amorphous InGaZnO4 of low density (5.24 g/cm³), Ga atom (neighbours O at 1.84, 1.87, 1.88 and 1.94 Å; nearest metal Zn at 3.05 Å; 3.89 Å from the defect) at an O vacancy (charge +1; the missing O was bonded to 2 Ga and 1 Zn; nearest metals Ga at 1.8 Å, Ga at 1.8 Å, Zn at 2.1 Å, Zn at 2.9 Å and Zn at 3.6 Å); HSE06 on r2SCAN geometries (remark: a learned potential made the glass; the structure isn't a minimum in HSE06; this form is never the stable one in HSE06); s-orbital spin population in the atom's PAW sphere: 0.004 electrons; l = 1 projected spin population in the atom's PAW augmentation sphere: 0.004 electrons; on-site d spin population (PAW sphere): 0.001 electrons